DFT results

Task: estimate the r2SCAN meta-GGA result for an O_3≡Si• defect near the interface of SiO2 on the polar faces of 4H-SiC (4.6 Å into the amorphous SiO2 from interface 1, the Si face, (0001), of 4H-SiC against SiO2, total charge 0, reaction: Si-H + H2S → Si-SH + H2) (remark: one path at one site in one model; an end point may not be fully relaxed; the path dips below its end; the products have a lower arrangement; not checked against measurements).
Answer: E_final − [E(isolated neutral passivated site) + E(H2S, gas)] 0.00 eV